First-principles data

Crystal	Symmetry	Functional	Result
BaNi3Sn2	P63/mmc	r2SCAN	unscreened Drude plasma energy 4.27 eV; minimum principal-axis bare plasma energy ħω_p,min 2.60 eV; lowest plasmon energy 11.75 eV; quasi-static Q_LSPR (−ε1/ε2) at 633 nm 0.07; fraction of incident sunlight absorbed by an opaque specimen 46 %; luminous transmittance of a 10 nm thick film 42 %
LaNi2Sn2	P4/nmm	r2SCAN	crystal density 8.07 g/cm³